Calculated properties

compound; symmetry; case; method; volume [Å³ per atom]
titanium chromium nitride TiCrN₂; No. 156; -; DFT (PBEsol); 8.9
potassium ruthenium molybdenum oxide K₂RuMoO₆; No. 123; -; DFT (PBE); 12.2
Si5Ge2CSn2; Imm2; at 6 GPa; PET-MAD-S 1.6 (machine-learned potential); 19.6
ZrRuC; P-62m; +1.2% biaxial strain in the (11-20) plane; PET-OMat-S (machine-learned potential); 13.0
Cu-Pd-Co-Pt compound CuPdCo₄Pt₂; No. 10; -; MACE-MPA-0 (machine-learned potential); 13.1
Sn5S4Se; Immm; -2% biaxial strain in the (001) plane; PET-MAD-S 1.6 (machine-learned potential); 24.7
MnAl4; Im-3m; -; SevenNet-0 (machine-learned potential); 17.7
Li4NiF7; Pmn21; -; PBE+U; 12.0
barium calcium zirconium oxide BaCaZr₂O₆; No. 123; at 3 gigapascals; PET-OMat-S (machine-learned potential); 14.4
SnGe5N8; Pm; +2.4% biaxial strain in the (001) plane; PET-OMat-S (machine-learned potential); 13.8
NbWS₂Se₂; No. 156; -; GFN1-xTB (tight binding); 17.6
TaNb2WO8; P-1; -; DFT (PBEsol); 11.5